First-principles data

Ca₂Au₂Mg₃ZnGa₂ (space group #5) / r2SCAN (remark: doubtful: the cell and its end members may not have kept one structure) / energy of mixing from CaAuZn2Ga and CaAuMg2Ga in the I4mm structure -8.700 meV/atom